First-principles data

## indium aluminum phosphide In₂AlP₃ (space group Cc), (0 1 0) surface plane, 6.1 Å slab
HSE06@PBE results
E_vac − E_CBM: 4.63 eV

## (11-20) HgSeTe₂Zn₂ surface (space group P3m1), 6.4 Å slab
GGA-PBEsol results
E_vac − E_CBM: 3.86 eV

## yttrium scandium indium nitride YSc₂In₃N₆ (space group C2/m), (1 0 0) surface plane, 13.9 Å slab
GGA-PBE results
E_vac − E_CBM: 2.98 eV

## (0 1 0) marcasite-type OsP₂ surface, 5.9 Å slab
HSE results
E_vac − E_CBM: 4.67 eV

## (11-20) α-AlLiO₂ surface, 5.6 Å slab
HSE06@PBE results
E_vac − E_CBM: 2.09 eV

## WMoS4 (space group C2/m), sheet, 4 layers
HSE06@PBE results
E_vac − E_CBM: 3.90 eV

## (0 1 0) Cd₂SeTe₂Zn surface (space group Imm2), 4.4 Å slab
LDA results
E_vac − E_CBM: 4.05 eV

## ordered In₀.₅Ga₀.₅S₀.₇₅Te₀.₂₅ (space group Cm), free-standing 2D crystal, 2L
LDA results
remark: doubtful
E_vac − E_CBM: 4.70 eV